Calculated properties

Q: What does HISS give for Pb substituting for Al in Gd3AlO (C222) (1 in 6)?
A: The net spin moment of the cell is 0.040 μB and the largest spin moment on one atom is 7.105 μB.